Simulation summary

* heterobilayer with ZrSe2 on top of polar CuBiP2Se6, commensurate √3×√3/1×1 stack, 30° relative rotation, matching strain applied to the polar layer, its dipole moment directed towards ZrSe2, which faces its copper side: HSE06 on r²SCAN+rVV10 geometries (remark: not checked against measurements) valence-band offset ΔE_v (ZrSe2 minus polar layer) -0.101 eV, valence-band maximum (VBM) energy of ZrSe2 aligned to the vacuum beneath the polar layer -6.409 eV, conduction-band offset (CBO) of ZrSe2 with respect to the polar layer -1.094 eV, ZrSe2 conduction band edge position versus the vacuum level outside the polar layer's bottom surface -5.217 eV
* amorphous In-Ga-Zn oxide (In:Ga:Zn = 2:3:1), Ga atom (neighbours O at 1.75, 1.78 and 1.83 Å; nearest metal Ga at 3.16 Å; 2.06 Å from the defect) at an O vacancy (charge +2; the missing O was bonded to 2 In and 1 Ga; nearest metals In at 1.7 Å, Ga at 2.1 Å, In at 2.5 Å, Ga at 2.8 Å and Zn at 3.0 Å): HSE06 on r²SCAN geometries (remark: such values missed their lab check; a learned potential made the glass; includes a lasting rearrangement of the glass) ⁷¹Ga C_Q 65.8 MHz, EFG asymmetry parameter η 0.27
* a-InGaO (In:Ga = 1:2), Ga atom (neighbours O at 1.84, 1.86, 1.86 and 1.89 Å; nearest metal Ga at 3.22 Å; 2.24 Å from the defect) at interstitial H (charge +1; as a hydroxyl; nearest metals Ga at 2.2 Å, Ga at 2.4 Å, Ga at 2.5 Å, In at 2.9 Å and Ga at 3.3 Å): r²SCAN (remark: not checked against measurements; a learned potential made the glass; without the cell's charged background, about 0.2 eV higher per unit of positive charge; with the core hole its sign may differ) Ga 1s binding energy shift in the initial-state approximation, relative to the Ga mean in the pristine film 0.14 eV, change in the atom's initial-state Ga 1s binding energy on introducing the defect 0.52 eV
* Si(100)-(2×1):Cl with one Cl per dimer atom, etch step Cl2(g) → Cl (held as an anion, near the surface but with no covalent bond to it) + Cl (on the site's own Si and its neighbour Ge), with the surface's Si-Ge parted (the first reaction of Cl2 near the Si-Ge back bond of (*Ge)2(*GeCl)SiCl; Ge in place of three of the site's Si neighbours), A_cell = 1.18 nm²: r²SCAN+rVV10 difference in outward supercell dipole between the transition state and the starting surface (TS minus surface) -0.08 e Å, charge q on the reacting Si at the TS geometry by Hirshfeld partitioning 0.12 e, shift in the cell's outward dipole moment in the adsorbed-product state, referenced to the surface before the step -0.69 e Å